Simulation summary

Task: estimate the PBEsol+DMFT result for Sc₃RuCu₂ (P4/mmm, no. 123).
Answer: largest lasting moment of a d shell in the paramagnet 0.000 μB, largest instantaneous moment of a d shell 1.427 μB and mass enhancement of the quasiparticles 1.012

Q: What does HSE06 give for BaBi2S4 (R-3m) (on the lattice of SrBi2S4)?
A: The calculated band gap is 1.57 eV.

Task: estimate the GGA-PBEsol result for Ti2NbWN2 (P4mm).
Answer: formation energy -0.65 eV/atom

Task: estimate the HSE06 result for MgRh₂Al (Fm3̄m, no. 225).
Answer: density of states within about 0.2 eV of the Fermi level 0.215 states/eV per atom and mean Fermi velocity 11.10 10⁵ m/s